The reaction HI(g) → I(surface) + 1/2 H2(g) on initially bare Al(111), after adsorbing 10.9 I per nm² (0.83 nm² cell) was studied in rev-vdW-DF2//r2SCAN+rVV10 (remark: r2SCAN+rVV10 missed its lab check; a rebuilt layer, which a real surface needn't reach), where its mean energy of reaction for building up this coverage from zero equals -1.17 eV.
The reaction HCl(g) → Cl(surface) + 1/2 H2(g) on clean Pt(110) surface after uptake of 4.6 Cl atoms/nm² (surface area of 0.87 nm² per cell) was studied in r2SCAN+rVV10 (remark: this method missed its lab check; its electronic state is in doubt; r2SCAN+rVV10's magnetism here may be an artefact), where its mean energy of reaction for building up this coverage from zero equals -1.22 eV.
Within rev-vdW-DF2//r2SCAN+rVV10, the reaction F(g) → F(surface) on clean Cu(110) surface after uptake of 1.4 F atoms/nm² (surface area of 0.72 nm² per cell) (remark: r2SCAN+rVV10 missed its lab check) is found to have a mean energy of reaction for building up this coverage from zero of -4.32 eV.
Within rev-vdW-DF2//r2SCAN+rVV10, the reaction HBr(g) → HBr(surface, split or whole) on rearranged form of bare monoclinic HfO2(001), after adsorbing 5.7 HBr per nm² (1.05 nm² cell) (remark: not checked against measurements; a rebuilt layer, which a real surface needn't reach) is found to have a mean energy of reaction for building up this coverage from zero of -1.52 eV and an average reaction energy from 2.8 per nm² to this coverage of -1.17 eV.
The reaction H(g) → H(surface) on Si(100)-p(2×2) + 1.7 H/nm², adsorbed on the bare buckled-dimer surface (surface area of 1.18 nm² per cell) was studied in HSE06//r2SCAN+rVV10 (remark: r2SCAN+rVV10 missed its lab check on metals), where its mean energy of reaction for building up this coverage from zero equals -3.32 eV.
The reaction HCl(g) → HCl(surface, split or whole) on β-Si3N4(0001) surface with NH2 and NH densities of 6.0 and 6.0 per nm², after 0.7 HCl per nm² were adsorbed (surface area of 1.50 nm² per cell) was studied in HSE06//r2SCAN+rVV10 (remark: not checked against measurements), where its mean energy of reaction for building up this coverage from zero equals -0.76 eV.
The reaction NH2(surface) + 1/2 Cl2(g) → Cl(surface) + 1/2 N2(g) + H2(g) on AlN(0001) with every outermost Al singly capped (NH2:NH3 = 3:1), following NH2 → Cl ligand exchange at 3.0 nm⁻² (surface area of 1.00 nm² per cell) was studied in rev-vdW-DF2//r2SCAN+rVV10 (remark: not checked against measurements; the polar slab has an unscreened field), where its mean energy of reaction for building up this coverage from zero equals -0.98 eV.
The reaction H(g) → H(surface) on clean Ir(111) surface after uptake of 7.9 H atoms/nm² (surface area of 0.76 nm² per cell) was studied in RPBE//r2SCAN+rVV10 (remark: r2SCAN+rVV10 missed its lab check), where its mean energy of reaction for building up this coverage from zero equals -2.60 eV.
The reaction N(surface) + O2(g) → 2 O(surface) + 1/2 N2(g) on initially bare TiN(100), after replacing 2.8 N per nm² by 2 O each (0.71 nm² cell) was studied in RPBE//r2SCAN+rVV10 (remark: not checked against measurements; a rebuilt layer, which a real surface needn't reach), where its mean energy of reaction for building up this coverage from zero equals -5.17 eV.
The reaction HBr(g) → Br(surface) + 1/2 H2(g) on surface formed by adsorbing 10.6 Br per nm² on clean NiSi(010) (Miller indices in the Pnma cell whose shortest axis is b) (surface area of 1.13 nm² per cell) was studied in r2SCAN+rVV10 (remark: not checked against measurements; a rebuilt layer, which a real surface needn't reach; the starting surface has a lower form), where its mean energy of reaction for building up this coverage from zero equals -1.12 eV.
The reaction OH(surface) + 1/2 Cl2(g) → Cl(surface) + 1/2 O2(g) + 1/2 H2(g) on hydroxylated anatase TiO2(001), with 4.7 terminal OH per nm², after replacing 0.8 OH per nm² by Cl (1.28 nm² cell) was studied in HSE06//r2SCAN+rVV10 (remark: not checked against measurements; a rebuilt layer, which a real surface needn't reach), where its mean energy of reaction for building up this coverage from zero equals 1.55 eV.
Within HSE06//r2SCAN+rVV10, the reaction 1/2 H2(g) → H(surface) on InP(110) surface carrying 10.9 adsorbed hydrogen atoms per nm², with no adsorbates beforehand (surface area of 1.47 nm² per cell) (remark: r2SCAN+rVV10 missed its lab check on metals; a rebuilt layer, which a real surface needn't reach) is found to have a mean energy of reaction for building up this coverage from zero of -0.08 eV and an average reaction energy from 8.2 per nm² to this coverage of 0.36 eV.
Within RPBE//r2SCAN+rVV10, the reaction 1/2 F2(g) → F(surface) on clean Mo(110) surface after uptake of 21.5 F atoms/nm² (surface area of 0.84 nm² per cell) (remark: r2SCAN+rVV10 missed its lab check; a rebuilt layer, which a real surface needn't reach) is found to have a mean energy of reaction for building up this coverage from zero of -3.23 eV and an average reaction energy from 14.3 per nm² to this coverage of -2.62 eV.
Within rev-vdW-DF2//r2SCAN+rVV10, the reaction O(surface) + F2(g) → 2 F(surface) + 1/2 O2(g) on restructured surface of fluorine-containing amorphous SiO2 following exchange of 1.4 oxygen atoms per nm² for 2 F apiece (surface area of 1.45 nm² per cell) (remark: not checked against measurements; one patch of a glass that a learned potential made) is found to have a mean energy of reaction for building up this coverage from zero of -4.13 eV.
The reaction I(g) → I(surface) on clean Ag(111) surface after uptake of 4.6 I atoms/nm² (surface area of 0.86 nm² per cell) was studied in r2SCAN+rVV10 (remark: this method missed its lab check), where its mean energy of reaction for building up this coverage from zero equals -2.92 eV.
The reaction O(surface) + 2 HF(g) → 2 F(surface) + H2O(g) on initially bare amorphous Al2O3 surface after substitution of 2 F for each of 7.2 O atoms per nm² (surface area of 1.11 nm² per cell) was studied in (RPA+rSE)@PBEsol//r2SCAN+rVV10 (remark: not checked against measurements; a rebuilt layer, which a real surface needn't reach; one patch of a glass that a learned potential made; the slab may be too thin), where its mean energy of reaction for building up this coverage from zero equals -1.95 eV.
The reaction H(surface) + HI(g) → I(surface) + H2(g) on 2×1-reconstructed Si0.5Ge0.5(100) surface, one H per dimer atom, after 3.3 H per square nanometre are replaced by I (surface area of 1.23 nm² per cell) was studied in HSE06//r2SCAN+rVV10 (remark: r2SCAN+rVV10 missed its lab check on metals; one random arrangement of the alloy), where its mean energy of reaction for building up this coverage from zero equals -0.75 eV and its average reaction energy from 1.6 per nm² to this coverage equals -0.72 eV.
The reaction O(surface) + 2 HF(g) → 2 F(surface) + H2O(g) on initially bare ZrO2(-111) (monoclinic phase), 0.8 O/nm² exchanged, 2 F in for every O out (surface area of 1.33 nm² per cell) was studied in HSE06//r2SCAN+rVV10 (remark: not checked against measurements), where its mean energy of reaction for building up this coverage from zero equals -2.28 eV.
Within RPBE//r2SCAN+rVV10, the reaction 1/2 N2(g) → N(surface) on initially bare Ge(100), with buckled dimers (p(2×2)), after adsorbing 3.1 N per nm² (1.28 nm² cell) (remark: r2SCAN+rVV10 missed its lab check on metals; a rebuilt layer, which a real surface needn't reach) is found to have a mean energy of reaction for building up this coverage from zero of 0.48 eV and an average reaction energy from 1.6 per nm² to this coverage of 0.38 eV.
Within (RPA+rSE)@PBEsol//r2SCAN+rVV10, the reaction O(surface) + H2S(g) → S(surface) + H2O(g) on initially bare bixbyite In2O3(111), after replacing 10.1 O per nm² by S (1.78 nm² cell) (remark: not checked against measurements; a rebuilt layer, which a real surface needn't reach) is found to have a mean energy of reaction for building up this coverage from zero of -0.33 eV.
The reaction H(g) → H(surface) on initially bare Ni(111), after adsorbing 6.4 H per nm² (0.62 nm² cell) was studied in r2SCAN+rVV10 (remark: this method missed its lab check), where its mean energy of reaction for building up this coverage from zero equals -2.89 eV.
Within HSE06//r2SCAN+rVV10, the reaction O(surface) + Cl2(g) → 2 Cl(surface) + 1/2 O2(g) on initially clean rutile SnO2(110) with 0.8 O atoms per nm² each replaced by 2 Cl atoms (surface area of 1.29 nm² per cell) (remark: not checked against measurements; sensitive to the slab's thickness) is found to have a mean energy of reaction for building up this coverage from zero of -1.36 eV.
The reaction OH(surface) + 1/2 Br2(g) → Br(surface) + 1/2 O2(g) + 1/2 H2(g) on rearranged form of amorphous InGaZnO4 with OH, after replacing 0.9 OH per nm² by Br (1.16 nm² cell) was studied in rev-vdW-DF2//r2SCAN+rVV10 (remark: not checked against measurements; one patch of a glass that a learned potential made), where its mean energy of reaction for building up this coverage from zero equals 0.88 eV.
Within RPBE//r2SCAN+rVV10, the reaction H(g) → H(surface) on rearranged bare (010)-oriented beta-Ga2O3 surface after adsorbing 14.6 × 10¹⁴ H atoms/cm² (surface area of 1.37 nm² per cell) (remark: not checked against measurements; a rebuilt layer, which a real surface needn't reach) is found to have a mean energy of reaction for building up this coverage from zero of -2.49 eV.